DFT results

Compound; System; Functional; Remark; Result
amorphous SiO2 surface model (OH coverage = 4.1 nm⁻²); band of the umbrella of CH3 bonded to Si (2 modes per cell) at the reacting site after the step O-H* + O-SiMe2(NMe2)* → (O)2SiMe2* + HNMe2 (earlier: SiMe2(NMe2)2 binds at O-H and loses NMe2 as HNMe2), 1.5 nm² cell; r2SCAN+rVV10; "not checked against measurements; one small patch, and a learned potential made the glass; the product may have lower forms"; IR intensity per cell with the field normal to the surface 33 km/mol
fully passivated Si(100)-2×1 with one NH2 on each dimer atom along one side of the row and one H on each along the other; band of the wag of NH2 bonded to Hf and Si (one mode per cell) at the reacting site after the step N-H* + HfCl4 → N-HfCl3* + HCl, 1.2 nm² cell; PBEsol; "not checked against measurements; the product may have lower forms"; IR intensity per cell with the field normal to the surface 19 km/mol
β-Si3N4(0001) with surface densities of 6.0 nm⁻² for NH2 and 6.0 nm⁻² for NH; band of the symmetric N-H stretch of weakly hydrogen-bonded NH2 bonded to Si (4 modes per cell) at the reacting site after the step N-H* + MoF6 → N-MoF5* + HF, 1.5 nm² cell; r2SCAN+rVV10; "not checked against measurements; the product may have lower forms"; IR intensity per cell with the field normal to the surface 29 km/mol
chlorinated α-Al2O3(0001), with 5.1 terminal Cl and 5.1 bridging OH per nm²; "band of the antisymmetric Al-O stretch of OH bonded to three Al (mixed with the skeletal bend at OH bonded to three Al; motion of the slab's own bonds; 7 modes per cell), 1.4 nm² cell"; rev-vdW-DF2; not checked against measurements; IR intensity per cell with the field normal to the surface 53 km/mol
H-terminated Si0.5Ge0.5(100)-(2×1) (one H per dimer atom); band of the symmetric Si-C stretch of CH3 bonded to Si (one mode per cell) at the reacting site after the step Si-H* + SiMe3(NMe2) → Si-SiMe3* + HNMe2, 1.2 nm² cell; PBEsol; "not checked against measurements; one random arrangement of the alloy; the product may have lower forms; rough, from few k-points"; absolute IR intensity A per cell (E ∥ surface, both directions summed) 6.7 km/mol